Crystal  System  Method  Remark  Barrier height ΔE‡ above the adsorbed pre-reaction complex [eV]  ΔE_TS vs. isolated reactants [eV]  Backward activation energy E_a,b (adsorbed products as reference) [eV]  Overall barrier height (greatest energy of any state above any preceding one, desorption steps included) [eV]
Si(111), with one F on each top Si atom  etch step (*Si)3SiF + MeOH(g) → (*Si)3Si(OCH3) + HF(g) (MeOH replacing F), 1.15 nm² cell  HSE06-D3(BJ)//r2SCAN+rVV10  r2SCAN+rVV10 missed its lab check on barriers  0.86  0.59  0.68  0.86